First-principles data

1. TiS2 [P-3m1], on the lattice of HfS2: PBE+D3(BJ) VRH shear modulus G 18.62 GPa, VRH-averaged elastic modulus E 38.85 GPa, elastic stiffness c11 90.77 GPa, elastic stiffness c12 6.12 GPa, elastic stiffness c13 -3.48 GPa
2. AuAsSn2O6 [Pmm2], keeping the AuSbSn2O6 lattice: WC (remark: doubtful: the gap is so narrow that the bands may be crossed or inverted) calculated smallest direct gap 0.133 eV
3. LiVOS [P3m1]: r2SCAN (remark: doubtful: it includes the strain energy of another functional's geometry) formation enthalpy -1.64 eV per atom
4. Sn3GeO8 [I-42m]: HSE03 calculated smallest direct gap 2.534 eV
5. CsCaBr3 [P6_3/mmc]: PBEsol formation enthalpy -2.10 eV per atom
6. RuNi3Si8 [C2/m]: PBE N(E) within ~0.4 eV of EF 0.230 states/eV per atom
7. K2Hg2AsSb [P-6m2]: MACE-MPA-0+D3(BJ) (machine-learned potential) minimum optical phonon frequency ω_min at the Γ point (imaginary modes negative) -26.92 cm-1
8. Ir2CoAl3 [C2/m], -2.4% strain applied along the [010] axis: PBE magnetic moment per atom 0.05 Bohr magnetons per atom
9. Ba3ZrHf2O9 [Cmmm]: PBE conduction-band effective mass 0.50 m0
10. TaNbP2 [P-6m2]: PBE average volume per atom 16.0 Å3/atom
11. β-NaFeO2-type LiInS2, strained +2.25% in shear between [100] and [010]: HSE06@PBE calculated smallest direct gap 3.091 eV [experiment: unstrained LiInS2 (Pna21): band gap 3.6 eV]
12. Cd2In3ScO8 [R-3m]: PBEsol orientationally averaged effective hole mass (harmonic average) 1.305 m0
13. WRe [Cmmm], (100) plane strained biaxially by +1%: SevenNet-l3i5 (machine-learned potential) average volume per atom 15.7 Å3/atom
14. WPt2S6, freestanding sheet: PBEsol mean distance to the closest neighbouring atom 2.384 angstrom, out-of-plane distance between the outermost atoms 2.956 angstrom, lattice parameter a 5.786 angstrom, mean distance between the platinum site and the 6 closest atoms 2.466 angstrom
15. CsPbSnI5 [Fmmm]: PBE0 calculated energy band gap 3.09 eV
16. HfZr3O8 [P-4m2], (100) plane strained biaxially by +2.25%, remaining dimensions unchanged: r2SCAN calculated energy band gap 4.59 eV